Q: What does r2SCAN+rVV10 give for monoclinic (P21/c) Hf₀.₅Zr₀.₅O₂ where Gd and Ge occupy 6.25% and 3.12% of the cation sites and compensating vacancies occupy 1.56% of the O sites (fully relaxed, single Zr₁₅Hf₁₄Gd₂GeO₆₃ SQS)?
A: The average bond length of Gd is 2.285 Å.